First-principles data

When W$_2$Mo (#164) is calculated with LDA+SOC, the density of states within about 0.2 eV of the Fermi level is 0.506 states/eV per atom and the mean Fermi velocity is 7.580 10⁵ m/s.

We ran r2SCAN on B2 cobalt aluminide and found that its density of states within about 0.2 eV of the Fermi level is 0.348 states/eV per atom.

When bcc sodium (+0.5% (110) biaxial strain) is calculated with vdW-DF2, the density of states within about 0.2 eV of the Fermi level is 0.424 states/eV per atom, the mean Fermi velocity is 11.51 10⁵ m/s, the Drude plasma energy (mean over directions) is 6.257 eV, the resistivity times mean free path, ρλ (mean over directions) is 13.83 10⁻¹⁶ Ω m², the energy relative to the unstrained cell is 0.061 meV/atom and the mean in-plane stress, positive in tension is 0.064 GPa. When unstrained Na (Im-3m) is measured, the plasma energy is 5.91 eV (from optical plasma edge, core polarisation neglected).

We ran PBEsol on AgCuAl (P3m1) and found that its density of states within about 0.2 eV of the Fermi level is 0.314 states/eV per atom, its mean Fermi velocity is 8.965 10⁵ m/s, its shear modulus (Hill average) is 39.29 GPa, its Young's modulus (Hill average) is 106.3 GPa, its elastic constant C11 is 175.2 GPa and its elastic constant C12 is 98.98 GPa.